Calculated properties

With r2SCAN+rVV10, we obtain for an I atom (bonded to Si; accepting an H bond from O) of intact adsorbed SiH2I2 on hydroxylated wurtzite ZnO(0001), with 5.6 bridging OH per nm² (coverage 0.92 per nm²) (remark: the slab has an unscreened polarization field; at best metastable, as a reacted form is lower; a bond of the surface opens) an iodine–silicon bond length of 2.80 Å, a H···A contact length of the accepted hydrogen bond (D = O) of 2.50 Å and a height h above the top non-H atom of the adsorbate-free slab of 3.3 Å. Calculations on an I atom (in H2ISi; bonded to Si, and to In of the surface) of reacted SiH2I2 (split into H2ISi (on In and P) and I (on In)) on bare InP(110) (coverage 0.68 per nm²) with r2SCAN+rVV10 (remark: other products may be lower) yield an iodine–silicon bond length of 2.50 Å, an interatomic distance of the I-In bond (adsorbate to substrate) of 3.18 Å and a height h above the top non-H atom of the adsorbate-free slab of 1.9 Å.